Calculations on WVSe4 (P-6m2) with rev-vdW-DF2 yield a mean atomic volume of 20.3 A^3/atom.
Calculations on AlGaZnO4 (Imma) (+1% biaxial strain in the (001) plane) with DFT (PBEsol) yield a mean atomic volume of 10.0 A^3/atom.
With GFN1-xTB (tight binding), we obtain for Al3P2As (P3m1) a lowest optical-branch frequency at the BZ center (negative for an imaginary mode) of 60.25 cm⁻¹.
With DFT (LDA), we obtain for Hf2CdMgO6 (R3) a calculated smallest valence-to-conduction band gap at the same k-point of 3.854 eV.
With HSE06@PBE, we obtain for a freestanding sheet of Sn3CaO4 (+3% biaxial strain in its plane) (remark: doubtful) an E_vac − E_CBM of 2.78 eV.
With DFT (PBEsol), we obtain for Co6GeSi5 (Pmm2) (-0.75% uniaxial strain along [001]) a mean atomic volume of 11.1 A^3/atom.
With PBE+U, we obtain for Mn4RbF13 (I-4) a magnetic moment per atom of 0.89 μB per atom.
With DFT (LDA), we obtain for CrK3F6 (Fm-3m) a magnetic moment per atom of 0.30 μB per atom.
Calculations on PbTe2O5 (P2_1/c) with hybrid DFT (HSE06) yield a calculated electronic band gap of 3.77 eV.
Calculations on ordered Mg0.5Zn0.5O (R-3m) (-1.6% uniaxial strain along [1-100]) with rev-vdW-DF2 yield a mean atomic volume of 9.8 A^3/atom.
With DFT (PBE), we obtain for CuAl2-type NiTa2 an electronic DOS in a window of about ±0.2 eV centered on the Fermi energy of 0.982 states/eV per atom.
Calculations on ordered WS0.75Se1.25 (P3m1) (+2.25% uniaxial strain along [0001], other dimensions held) with DFT (LDA) yield an electron effective mass m* of 0.36 m₀.